Calculated properties

tetragonal AgCuHgGeS4(103) slab [I-4], outermost layer S, subsurface Ge, from the bulk band edges; r²SCAN; electron affinity: 5.18 eV
trigonal YCuZnAs2(10-12) slab [P3m1], outermost layer As, subsurface Zn, from the bulk band edges; HSE; electron affinity: 3.84 eV
AgZn2GaS4 [I-42m], (101) surface, ending in half a plane of Ag over S, from the bulk band edges; r²SCAN; electron affinity: 4.00 eV
tetragonal Sr3Zr2O7(001) slab [I4/mmm], outermost layer O, subsurface Sr, from the bulk band edges; HSE; electron affinity: 0.41 eV
tetragonal Hf3TiO8(112) slab [I-42m], outermost layer 2 O, subsurface O, from the bulk band edges; HSE; electron affinity: 3.26 eV
Ba2MnS3 [Pnma], (001) surface, ending in Mn over S, from the bulk band edges; r²SCAN+rVV10; electron affinity: 3.04 eV
tetragonal BaSe3(001) slab [P-421m], outermost layer 2 Se, subsurface Se, from the bulk band edges; HSE; electron affinity: 4.49 eV
orthorhombic perovskite BaTiO3(010) slab, outermost layer half a plane of O, subsurface BaTiO, from the bulk band edges; HSE; electron affinity: 3.16 eV; vs expt.: BaTiO3 (P4mm): electron affinity = 3.82 eV